Ta(CH$_{3}$)(NH$_{2}$)Cl$_{2}$* decomposition to Ta(NH$_{2}$)Cl$_{2}$* and CH$_{3}$* over the N-terminated (10$\bar{1}$1) facet of epsilon-TaN by optB88-vdW//rev-vdW-DF2 (remark: the same calculation in rev-vdW-DF2 missed its lab check; the barrier may be too low, as DFT didn't follow the whole path) -> transition-state energy relative to the adsorbed reactant 0.56 eV